Q: What does RPBE//rev-vdW-DF2 give for the reaction Al(Me-amd)(CH3)2* → Al(CH3)2* + Me-amd* on Rh(111) (Me-amd: N,N'-dimethylacetamidinate)?
A: The activation energy from the adsorbed reactant is 0.27 eV and the energy of the activated complex relative to the reactant in the gas phase is 0.15 eV.

Task: estimate the rev-vdW-DF2 result for MoO(OH)I2* → MoO2I2* + H* on Mo(110) (remark: this method missed its lab check).
Answer: activation energy from the adsorbed reactant 0.57 eV

Task: estimate the RPBE//rev-vdW-DF2 result for dissociation of adsorbed CO into adsorbed C and O atoms on the Al/Co-terminated CoAl(110) surface.
Answer: activation energy from the adsorbed reactant 2.34 eV and energy of the activated complex relative to the reactant in the gas phase 0.44 eV

Task: estimate the r2SCAN+rVV10//rev-vdW-DF2 result for the reaction Ru(cymene)(chd)* → Ru(cyclo[C(C(CH3)2)CHCHC(CH3)CHCH])(chd)* + H* on Ru(0001) precovered with 5.7 NH per nm² (1.59 nm² cell, chd: 1,3-cyclohexadiene, cymene: p-cymene) (remark: the same calculation in rev-vdW-DF2 missed its lab check on clean surfaces' barriers; the barrier may be too high, as the path starts above the reactants' lowest state).
Answer: activation energy from the adsorbed reactant 0.62 eV